DFT results

Q: What does TASK give for a Ge vacancy near the interface of coherently strained Si0.5Ge0.5 on a Si(001) substrate (depth in Si0.5Ge0.5 = 0.7 Å relative to interface 1, first-shell neighbours 1×Ge, 3×Si) (remark: one site in one model; a nearby site is lower; a lower state of another sort isn't counted; includes a wider rearrangement of the stack; the same calculation in HSE06 missed its lab check)?
A: The (0/-1) charge transition level above the VBM of Si0.5Ge0.5 is 0.30 eV and the (-1/-2) charge transition level above the VBM of Si0.5Ge0.5 is 0.27 eV.

Task: estimate the TASK result for an ordinary bond between two Si atoms near the boundary between SiO2 and Si0.5Ge0.5(001) epitaxially strained to Si (1.6 Å into the Si0.5Ge0.5 from interface 1, at a site bonded to 1 Ge + 1 O + 2 Si) (remark: one site in one model; one charge is only metastable; the same calculation in HSE06 missed its lab check).
Answer: (+1/0) charge transition level above the VBM of Si0.5Ge0.5 -1.94 eV

Q: What does TASK give for H_i near the HfO2/SiO2/Si0.5Ge0.5(001) interface (Si0.5Ge0.5 strained to Si) (0.3 Å into the Si0.5Ge0.5 from interface 1, the upper (001) face of Si0.5Ge0.5 against SiO2, bonded to 1 Ge + 1 Si at charge +1, bonded to 1 Si at charge -1) (remark: one site in one model; the same calculation in HSE06 missed its lab check)?
A: The (+1/-1) charge transition level above the VBM of Si0.5Ge0.5 is 0.29 eV.